Calculated properties

COS [R3m], at 3 GPa / optB88-vdW / hole effective mass (harmonic mean over directions) 2.670 m_0
BaScAgSe3 [P21/m], +1.6% biaxial strain in the (001) plane / WC / hole effective mass (harmonic mean over directions) 0.476 m_0
Sr2NiPtO6 (strontium nickel platinum oxide) [P-3m1], on the lattice of Ba2NiPtO6 / LDA+U (remark: doubtful) / hole effective mass (harmonic mean over directions) 2.140 m_0
ScIn2BN4 [R3m] / rev-vdW-DF2 / hole effective mass (harmonic mean over directions) 0.558 m_0
Si2CN4 [Aea2], -4.5% biaxial strain in the (010) plane / WC (remark: doubtful) / hole effective mass (harmonic mean over directions) 1.984 m_0
InAl2Sb3 (indium aluminum antimonide) [Imm2], +2.25% shear strain between [010] and [100] / mBJ / hole effective mass (harmonic mean over directions) 0.197 m_0
C26H16Se2 [P21/c] / r²SCAN+D3(BJ) / hole effective mass (harmonic mean over directions) 2.904 m_0
Ga4CO4 [Cmc2_1], on the lattice of Al4CO4 / LDA (remark: doubtful) / hole effective mass (harmonic mean over directions) 3.193 m_0
SiGe5N8 [Pm], +3.6% shear strain between [001] and [010] / r2SCAN (remark: doubtful: two programs disagree under PBEsol) / hole effective mass (harmonic mean over directions) 6.915 m_0
CaTl2Se2O8 [R-3m], on the lattice of SrTl2Se2O8 / PBEsol (remark: doubtful) / hole effective mass (harmonic mean over directions) 1.874 m_0
Br3F [Cmc2_1], at 2 GPa / r²SCAN+D3(BJ) / hole effective mass (harmonic mean over directions) 1.649 m_0
SnGe3O8 [C2/m], -2% uniaxial strain along [100] / PBEsol / hole effective mass (harmonic mean over directions) 1.540 m_0 / energy relative to the unstrained structure 2.221 meV atom⁻¹ / uniaxial stress (tension positive) -3.275 GPa
LiTaOsSn intermetallic [F-43m] / LDA / hole effective mass (harmonic mean over directions) 0.491 m_0
C6H8Al2O4 [P-1] / HSE06+D3(BJ) (remark: doubtful) / hole effective mass (harmonic mean over directions) 1.154 m_0
Ca3Bi2 (calcium bismuthide) [R-3c], on the lattice of Sr3Bi2 / PBEsol / hole effective mass (harmonic mean over directions) 0.180 m_0
Y2S2Te [P-3m1] / PBEsol / hole effective mass (harmonic mean over directions) 0.355 m_0 / G_VRH 24.90 GPa / VRH Young's modulus 66.41 GPa / C11 93.63 GPa / C12 59.31 GPa
SbS2 [C2/m], +3% biaxial strain in the (001) plane, other dimensions held / LDA (remark: doubtful) / hole effective mass (harmonic mean over directions) 0.441 m_0
NaCuBi2O2Se2 [P-4m2] / r2SCAN (remark: doubtful) / hole effective mass (harmonic mean over directions) 0.843 m_0
BaPdO3 (barium palladium oxide) [P6_3/mmc] / N12 (remark: doubtful) / hole effective mass (harmonic mean over directions) 3.154 m_0
NbNO5 [P4/nmm] / rSCAN / hole effective mass (harmonic mean over directions) 2.118 m_0
Y2H2FBr3 [P3m1] / r²SCAN+D3(BJ) / hole effective mass (harmonic mean over directions) 1.912 m_0
coesite (SiO2) [C2/c], +1% biaxial strain in the (100) plane / PBEsol / hole effective mass (harmonic mean over directions) 4.639 m_0 / median optical transition energy 12.79 eV / energy relative to the unstrained structure 1.116 meV atom⁻¹ / ⟨σ_∥⟩ (tension positive) 1.908 GPa
PbC2O4 (lead oxalate) [C2/c], +0.8% biaxial strain in the (010) plane / r²SCAN+rVV10 (remark: doubtful) / hole effective mass (harmonic mean over directions) 1.691 m_0
CuNCO [Cm] / r2SCAN (remark: doubtful) / hole effective mass (harmonic mean over directions) 3.443 m_0